## Hf2LaKO6 in P21/m
hybrid DFT (HSE06) results
net moment: 0.00 μB per atom

## PtTe in R-3m
DFT (r2SCAN) results
net moment: 0.00 μB per atom

## PrOsSi in Pnma
DFT (r2SCAN) results
remark: 4f moments left out
net moment: 0.00 μB per atom

## wurtzite magnesium telluride
DFT (r2SCAN) results
net moment: 0.00 μB per atom

## ordered Ba0.25Sr0.75O in Pm-3m
r2SCAN+rVV10 results
net moment: 0.00 μB per atom

## Zr7Hf15BiGe7O60 in Cm
DFT (r2SCAN) results
net moment: 0.00 μB per atom

## Al2In7Cs7S16 in P1
r2SCAN+rVV10 results
net moment: 0.00 μB per atom

## Sn (elemental tin) in Cmcm
r2SCAN+rVV10 results
net moment: 0.00 μB per atom

## BiPbRh in Fmmm
DFT (r2SCAN) results
net moment: 0.00 μB per atom

## Zn4Sb2O9 in P-3c1
DFT (r2SCAN) results
net moment: 0.00 μB per atom

## Sr8O7 in Fm-3m
DFT (r2SCAN) results
net moment: 0.00 μB per atom

## Bi2HgNb5Ta10 in P4/mmm
DFT (r2SCAN) results
net moment: 0.00 μB per atom

## V7Ti16CrO40 in P1
r2SCAN+U results
remark: the magnetic order is undecided
net moment: 0.08 μB per atom

## Sr5NaGeSe5 in Pm
DFT (r2SCAN) results
net moment: 0.00 μB per atom

## VUAgO6 in P21/c
r2SCAN+rVV10 results
net moment: 0.00 μB per atom

## Ti2InN in R-3m
DFT (r2SCAN) results
net moment: 0.00 μB per atom